DFT results

When a Zn_In center (site 2 of 2) in tetragonal Pd12AuIn3 [P4/mmm] (1/6 substitution) is calculated with r2SCAN, the substitution energy is 0.69 eV.